Computed values

Crystal & Space group & System & Functional & Remark & Result \\
\hline
Sc$_{2}$InGaN$_{4}$ & Pm & - & PET-OMat-S (machine-learned potential) & - & energy relative to the Amm2 order -12.34 meV/atom \\
MgZn$_{4}$S$_{3}$Se$_{2}$ & I$\bar{4}$m2 & - & DFT-r2SCAN & - & electron effective mass 0.18 m_e \\
Heusler TiRu$_{2}$Ga & Fm$\bar{3}$m & - & r2SCAN+SOC & - & theoretical band gap 0.00 eV \\
5H-BaCrO3 & P-3m1 & on the lattice of BaVO3 & DFT-PBEsol & - & magnetic moment 0.40 μB/atom \\
NaSnBi & P63mc & - & PET-MAD-S 1.6 (machine-learned potential) & - & shear modulus (Hill average) 11.85 GPa; Young's modulus (Hill average) 30.43 GPa; elastic constant C11 47.38 GPa; elastic constant C12 15.98 GPa; elastic constant C13 17.71 GPa; elastic constant C33 24.56 GPa \\
CaIrO3-type Al$_{2}$O$_{3}$ & - & external pressure of 6 GPa & GLLB-SC & - & hole mass (harmonic mean over directions) 1.311 m_e \\
CsZnInCl6 & P312 & - & DFT-r2SCAN & without LO-TO splitting & highest zone-center phonon 279 cm-1 \\
WP$_{4}$ & C2/c & - & DFT (LDA) & - & density of states within about 0.2 eV of the Fermi level 0.114 states/eV per atom \\
YAl$_{12}$ & Fm$\bar{3}$m & - & DFT-r2SCAN & - & density 2.130 g/cm³; mean distance to the nearest neighbour 2.599 Å; lattice constant a 10.88 Å; mean distance from the Al site to its 5 nearest neighbours 2.581 Å \\
C$_{9}$H$_{8}$BrNO$_{2}$ & P$\bar{1}$ & external pressure of 4 GPa & r2SCANh & - & theoretical band gap 2.34 eV \\
LaBiIn$_{2}$O$_{6}$ & P$\bar{6}$m2 & - & SevenNet-l3i5 (machine-learned potential) & - & shear modulus (Hill average) 46.23 GPa; Young's modulus (Hill average) 123.5 GPa; elastic constant C11 190.0 GPa; elastic constant C12 106.1 GPa; elastic constant C13 96.81 GPa; elastic constant C33 159.4 GPa \\
NbPdSi & Pnma & uniaxial ε_[100] = +2%, ε$_{⊥}$ = 0 & r2SCAN+D3(BJ)+SOC & - & density of states within about 0.4 eV of the Fermi level 0.520 states/eV per atom; energy relative to the unstrained cell 5.600 meV/atom; uniaxial stress, positive in tension 5.877 GPa \\
FeZn$_{2}$Al$_{6}$ & P$\bar{6}$2m & (0001) biaxial strain, ε = -1% & PET-OMat-S (machine-learned potential) & - & energy relative to the unstrained cell 1.503 meV/atom; mean in-plane stress, positive in tension -1.595 GPa \\
SrCoZn$_{3}$ & Pm$\bar{3}$m & external pressure of 15 GPa & DFT-PBEsol & - & theoretical band gap 0.00 eV \\
MnIn12 & Im-3 & at 1 GPa & DFT-PBEsol & - & density of states within about 0.4 eV of the Fermi level 0.511 states/eV per atom; spin polarisation near the Fermi level -18.20 %; largest spin moment on one atom 3.441 μB \\
Ti$_{2}$MoN$_{3}$ & Immm & - & DFT-r2SCAN & - & longest distance from N to its first shell of neighbours 2.201 Å \\
ZnLa$_{2}$PbO$_{6}$ & R$\bar{3}$ & - & DFT-PBEsol & - & volume 13.6 Å³/atom \\
Ta$_{4}$Mo$_{2}$C$_{3}$ & P3m1 & - & DFT-HSE06 & without LO-TO splitting & highest zone-center phonon 685 cm-1 \\
ordered Zr$_{0.75}$Hf$_{0.25}$O$_{2}$ & Pmm2 & - & DFT-r2SCAN & doubtful & hole mass (harmonic mean over directions) 1.599 m_e \\
KScIn2Br6 & R3 & at 3 GPa & GW (G0W0 from PBEsol) & - & theoretical smallest direct gap 4.307 eV \\
ordered Hg$_{0.2}$Zn$_{0.8}$Te & R3m & under uniaxial strain of +2% in the [0001] direction & DFT-PBEsol & - & hole mass (harmonic mean over directions) 0.132 m_e; energy relative to the unstrained cell 2.580 meV/atom; uniaxial stress, positive in tension 1.466 GPa \\
TaMnIr$_{6}$ & P4/mmm & spin-parallel state & DFT-r2SCAN & - & magnetic moment 0.41 μB/atom \\
K2PdMg2Cl8 & C2/m & - & DFT-r2SCAN & doubtful & electron effective mass 3.65 m_e \\
CsK2RhO2 & I4/mmm & +3% biaxial strain in the (001) plane, other dimensions held & DFT-PBEsol & - & magnetic moment 0.33 μB/atom \\